Calculated properties

[r²SCAN] delafossite AgInO2 [R-3m], Ga substituting for Ag, 1 in 7: substitution energy = -0.43 eV
[r²SCAN] intermetallic YTiNbIr2 [I-4m2, No. 119], Au-for-Ir substitution, sublattice concentration 1/10: substitution energy = 1.40 eV
[MS2] pyrite-type GeN2, Cd-for-Ge substitution, sublattice concentration 1/8 (remark: doubtful: it includes the strain energy of another functional's geometry): substitution energy = 4.11 eV
[GGA-PBEsol] scandium copper silicide Sc2CuSi3 [Fmmm, No. 69], Zn-for-Cu substitution, sublattice concentration 1/6: substitution energy = 0.63 eV
[r²SCAN+SOC] SnSi9 [Cm], P substituting for Si (site 1 of 5), 1 in 27 (remark: doubtful: it includes the strain energy of another functional's geometry): substitution energy = 0.41 eV
[HSE06+D3(BJ)] PtBr2I2 [C2/m], Te substituting for Br, 1 in 10: substitution energy = 1.50 eV
[AM05] intermetallic Zr3Pt4 [R-3, No. 148], Pd-for-Pt substitution (site 1 of 3), sublattice concentration 1/16 (remark: doubtful: it includes the strain energy of another functional's geometry): substitution energy = 0.42 eV
[vdW-DF2] Ga4AlAs4Sb [R3m], Sn substituting for Al, 1 in 4 (remark: doubtful: it includes the strain energy of another functional's geometry): substitution energy = 1.41 eV
[HSE] niobium vanadium nitride NbVN2 [P-6m2, No. 187], Sn-for-Nb substitution (site 2 of 2), sublattice concentration 1/12: substitution energy = 6.24 eV
[MACE-MPA-0 (machine-learned potential)] Cs2SnCl4Br2 [I4/mmm, No. 139], Te-for-Cl substitution, sublattice concentration 1/16: substitution energy = 2.59 eV
[DFT-LDA] hexagonal perovskite Ba5Nb4O15, Sc-for-Nb substitution (3-fold site), sublattice concentration 1/4 (remark: doubtful: it includes the strain energy of another functional's geometry): substitution energy = 3.85 eV
[r²SCAN] Ag2ZnSiTe4 [I-42m], B substituting for Si, 1 in 5 (remark: doubtful): substitution energy = 1.26 eV
[rVV10] titanium molybdenum selenide TiMo2Se6 [P3m1, No. 156], Sb-for-Se substitution (site 6 of 6), sublattice concentration 1/24: substitution energy = 1.74 eV
[GGA-PBEsol] CdSe [Fm-3m], Sb substituting for Se, 1 in 27 (remark: doubtful): substitution energy = 1.67 eV
[SG4] intermetallic Zr5In2Sn [I4/mcm, No. 140], Pb-for-In substitution, sublattice concentration 1/8 (remark: doubtful: it includes the strain energy of another functional's geometry): substitution energy = -0.13 eV
[HSE06+D3(BJ)] 1T-TiS2 [P-3m1], Na substituting for Ti, 1 in 9 (remark: doubtful: it includes the strain energy of another functional's geometry): substitution energy = 6.32 eV
[r²SCAN] In3AlP2Sb2 [Pm, No. 6], Se-for-P substitution (next to 1 Al and 3 In), sublattice concentration 1/8: substitution energy = 0.35 eV
[GGA-PBEsol] CdZn3Se2Te2 [Amm2], Sb substituting for Te (next to 2 Cd and 2 Zn), 1 in 8: substitution energy = 1.50 eV
[MACE-MPA-0 (machine-learned potential)] ordered Sn0.125Ge0.25Si0.625 [Pmm2, No. 25], As-for-Ge substitution (site 2 of 2), sublattice concentration 1/8: substitution energy = 0.10 eV
[HSE] indium orthovanadate-V, Rh-for-In substitution, sublattice concentration 1/4: substitution energy = 2.23 eV
[PET-OMat-S (machine-learned potential)] intermetallic Be6NiZn [R-3m, No. 166], Ga-for-Be substitution (next to 10 Be, 1 Ni and 3 Zn), sublattice concentration 1/24: substitution energy = 0.88 eV
[r²SCAN] HgAl2Po4 [I-4], Br substituting for Po, 1 in 20 (remark: doubtful): substitution energy = -0.52 eV
[PET-OMAD-S (machine-learned potential)] indium aluminum arsenide In2AlAs3 [P1, No. 1], Ga-for-In substitution (site 1 of 4), sublattice concentration 1/12: substitution energy = -0.25 eV
[PET-OMat-S (machine-learned potential)] beryllium mercury sulfide BeHgS2 [I-42d, No. 122], Zn-for-Be substitution, sublattice concentration 1/8: substitution energy = 0.54 eV